cadmium hafnate [R3c, No. 161] | r²SCAN+rVV10 with PBEsol's Born charges and ε∞ (remark: not checked against measurements) | static permittivity (at 0 K) 24.4
dissociative ionization of gaseous SiHBr3 into SiBr3 + H⁺ + 2 e⁻ by electron impact | B2GP-PLYP-D3(BJ)//ωB97X-D3(BJ) (remark: not checked against measurements) | thermochemical threshold energy at 0 K 17.20 eV
Al(111) + 21.8 H/nm² (adsorbed on the bare surface), reaction H(g) → H(surface), 0.83 nm² cell | r²SCAN+rVV10 (remark: this method missed its lab check; a rebuilt layer, which a real surface needn't reach) | mean reaction energy (from zero up to this coverage) -2.28 eV
S solute at the Σ7(321)[-111] STGB of fcc Rh, one solute atom per 0.81 nm² | r²SCAN (remark: not checked against measurements; a lower, rearranged form isn't counted; the host has moments that may be an artifact) | free-surface segregation energy from a substitutional site in bulk Rh (negative if bound) (solute left where the cleavage finds it) -3.49 eV
AlMe3 adsorbed on chlorinated α-Al2O3(0001), with 5.1 terminal Cl and 5.1 bridging OH per nm², coverage 0.73 per nm², intact | r²SCAN+rVV10 (remark: at best metastable, as a reacted form is lower in r2SCAN+rVV10) | deformation energy of the surface 0.37 eV | deformation energy of the adsorbate 0.15 eV | interaction energy of the deformed adsorbate and surface -1.06 eV | nonlocal dispersion term of the adsorption energy -0.37 eV
CHNC(CH3)NC* + O* -> CNC(CH3)NC* + OH* on Ni (111) | optB88-vdW//rev-vdW-DF2 (remark: not checked against measurements) | reaction energy (each species adsorbed separately) -0.52 eV
a-InGaZnO4 cooled at a rate of 3 × 10¹² K/s, O atom (bonded to 2 In, 1 Ga and 1 Zn; 3.45 Å from the defect) at interstitial H (charge -1; as H on metal; nearest metals Zn at 1.6 Å, Zn at 1.8 Å, Ga at 2.8 Å, Ga at 3.0 Å and In at 3.1 Å) | HSE06 on r²SCAN geometries (remark: such values missed their lab check; a learned potential made the glass; usually not the lowest form at this charge) | quadrupole coupling C_Q of ¹⁷O 2.30 MHz
gaseous diisopropylzinc (Zn(iPr)2), Zn atom (bonded to 2 C), isolated molecule | RPBE ΔSCF on r²SCAN+rVV10 geometries (remark: its lab check passed, but lacked some of these elements; its calibration, in a metal, may not carry over) | core-level Zn 2p3/2 binding energy (from the vacuum level, calibrated to one measured line) 1028.11 eV
amorphous oxide of In and Zn in the atomic ratio 1:1, O atom (bonded to 3 In and 1 Zn; to 1 In and 3 Zn without the defect; 1.48 Å from the defect) at interstitial H (charge -1; as a hydroxyl; nearest metals Zn at 2.0 Å, In at 2.4 Å, In at 2.7 Å, In at 2.7 Å and In at 3.0 Å) | LAK on r²SCAN geometries (remark: such values missed their lab check; a learned potential made the glass; metals trap two of the electrons, and in HSE06 such forms are almost never as stable as charge +1) | quadrupole coupling C_Q of ¹⁷O 3.13 MHz
amorphous oxide of In and Ga in the atomic ratio 2:1, O atom (bonded to 3 In and 1 Ga; to 2 In and 1 Ga without the defect; 2.81 Å from the defect) at an O vacancy holding two H (charge +2; as one H on metal and a hydroxyl; the missing O was bonded to 3 In and 1 Ga; nearest metals In at 2.1 Å, Ga at 2.1 Å, In at 2.4 Å, In at 2.6 Å and In at 3.3 Å) | r²SCAN (remark: such values missed their lab check; a learned potential made the glass) | quadrupole coupling C_Q of ¹⁷O 4.32 MHz | field-gradient asymmetry η 0.37
CH2C(C)CH adsorbed on Ru/Si-terminated CsCl-type RuSi(110) | rev-vdW-DF2 | net Bader charge on the adsorbate -1.87 e | work function change on adsorption (one adsorbate per 0.97 nm²) -0.47 eV | highest harmonic wavenumber of the adsorbate 3126 cm-1
Σ51 (117)[1-10] symmetric tilt grain boundary in fluorite NiSi2 | RPBE (remark: not checked against measurements; a lower structure may exist; may depend on the cell's size) | grain boundary energy 0.792 J/m²
interfacial Pt in the Cu(111)/N-TiN(111) coincidence interface (N-terminated TiN), one solute atom per 0.66 nm², matched at 4:3 surface cells, rotated by 30°, TiN strained by -2.4% and -2.4% | GGA-PBEsol (remark: not checked against measurements; an idealized interface, with no sites tried inside the TiN) | segregation energy from a substitutional site in bulk Cu (negative if bound) (most stable site) -0.01 eV
a-In–Ga–Zn–O with cation ratio In:Ga:Zn = 4:1:1, O atom (bonded to 2 In and 1 Ga at 1.83 to 2.15 Å), defect-free, quenched sample 4 | LAK on r²SCAN geometries (remark: such values missed their lab check; a learned potential made the glass) | quadrupole coupling C_Q of ¹⁷O 4.58 MHz
the gas-phase dissociative electron attachment e⁻ + PbH4 → PbH3 + H⁻ | B2GP-PLYP-D3(BJ)//ωB97X-D3(BJ) (remark: not checked against measurements) | thermochemical threshold energy at 0 K 2.24 eV
otherwise H-passivated (110) surface of Si, band of the Si-H stretch of SiH bonded to three Si (mixed with the Ge-H stretch of GeH3 bonded to Si; 2 modes per cell) at the reacting site before the step GeH3* → GeH* + H2(g) (at two bonded surface atoms (Si-GeH3 and Si-H)), 1.3 nm² cell | r²SCAN+rVV10 | harmonic wavenumber of the band's lowest mode 2155 cm-1 | harmonic wavenumber of the band's highest mode 2163 cm-1